{"formula": "otherwise Cl-terminated Si(001)-(2×1)", "case": "reaction SiH2I2(g) → SiH2I* + I* (dissociative adsorption) at the two atoms of one dimer (bare Si and bare Si), 2.36 nm² surface cell", "xc": "transition-state theory on rev-vdW-DF2//r2SCAN+rVV10", "remark": "r2SCAN+rVV10 missed its lab check on barriers", "decadic logarithm of the rate per available site in 1/s, from the gas phase over the barrier, at 1 Torr and 800 °C": 3.9, "decadic logarithm of the rate per available site in 1/s, from the gas phase over the barrier, at 1 Torr and 1000 °C": 3.4, "log10 k_ads→TS (k in s⁻¹) at 400 °C": 11.6, "log10 k_ads→TS (k in s⁻¹) at 600 °C": 11.7, "log10 k_ads→TS (k in s⁻¹) at 800 °C": 11.8, "log10 k_ads→TS (k in s⁻¹) at 1000 °C": 11.8}
{"formula": "hydroxylated α-cristobalite SiO2(101) surface with a single-silanol density of 4.9 OH/nm²", "case": "etch step (*O)2Si(OH)2 + H3PO4(g) → (*O)Si(OH)2(OPO(OH)2) + *OH (H3PO4 breaking the Si-O back bond; once the site has reacted with 1 H2O), 1.63 nm² surface cell", "xc": "transition-state theory on rev-vdW-DF2//r2SCAN+rVV10", "remark": "r2SCAN+rVV10 missed its lab check on barriers; a higher saddle may lie on the way; the saddle may be that of another motion", "log10 of the rate in s⁻¹ at which a free site reacts over the barrier with the gas at 1 Torr, 600 °C": -0.8, "log10 k_ads→TS (s⁻¹) at 25 °C, adsorbed state as reactant": -9.8, "log10 k_ads→TS (s⁻¹) at 250 °C, adsorbed state as reactant": -0.5, "log10 k_ads→TS (s⁻¹) at 600 °C, adsorbed state as reactant": 4.4}